First-principles data

| Compound | Space group | Method | Remark | Energy of mixing from NiSi2 and RuSi2 in the Fm-3m structure [meV/atom] |
|---|---|---|---|---|
| NiRu3Si8 | Pm-3m | PBE | doubtful: it includes the strain energy of another functional's geometry | -37.92 |
| NiRuSi4 | P4/mmm | PET-OMat-S (machine-learned potential) | doubtful: the cell and its end members may not have kept one structure | -32.21 |